Calculated properties

## cubic LiRuGa<sub>2</sub>(1 1 0) surface (space group Fm-3m, #225), 4.3 Å film
PBE results
electronic density of states near the Fermi level (within about 0.2 eV): 0.562 states/eV per atom

## rhombohedral AgHF<sub>2</sub>(11-20) surface (space group R-3m, #166), 3.7 Å film
HSE03 results
electron affinity: 3.42 eV

## CaPbS2 (space group R-3m), (11-20) surface, 8.1 Å film
HSE06@PBE results
computed energy gap: 2.55 eV

## fcc Co(0 0 1) surface, 6.9 Å film
WC results
remark: doubtful: it includes the strain energy of another functional's geometry
surface formation energy: 2.93 J m⁻²
experimental value: Co (Fm-3m): mean surface energy = 2.282 J/m² (high temperature, near melting point)

## trigonal SnSi<sub>2</sub>(11-20) surface (space group P3m1, #156), 6.2 Å film, hydrogen-capped
PW91 results
ionization potential (IP): 4.87 eV

## trigonal ZnSnAs<sub>2</sub> (space group P3m1, #156), neutral Zn<sub>i</sub>, 36-atom cell, from the pure elements
PET-OMat-S (machine-learned potential) results
E<sub>form</sub>: 0.72 eV

## InP, slab model of the (110) surface, about 8 Å thick, with N for the outermost P
PBE results
computed energy gap: 0.21 eV

## rhombohedral In<sub>2</sub>O<sub>3</sub>(0001) surface, 9.8 Å film
PBE+D3(BJ) results
electron affinity: 5.22 eV
experimental value: In2O3 (Ia-3): electron affinity = 4.5 eV

## hexagonal InGaTe<sub>2</sub> (space group P6<sub>3</sub>mc, #186), isolated sheet, 2 layers
PBE+D3(BJ) results
hole effective mass (harmonic mean over directions): 1.277 m_e

## orthorhombic Ti<sub>3</sub>Cu<sub>2</sub>Al(0 1 0) surface (space group Pmmn, #59), 12.5 Å film
LDA results
surface formation energy: 2.32 J m⁻²

## monoclinic Cd<sub>2</sub>AsP<sub>3</sub> (space group C2, #5)
r2SCAN results
unit-cell parameter a: 9.136 angstrom
lattice constant b: 7.678 angstrom
lattice parameter c: 4.539 angstrom

## HfNbCN (space group R3m), neutral Hf vacancy, 28-atom cell
PBE results
electronic density of states near the Fermi level (within about 0.4 eV): 0.267 states/eV per atom